Compound; Symmetry; Theory; Formation enthalpy [eV/atom]
BaMg30B42; P31m; r²SCAN; -0.14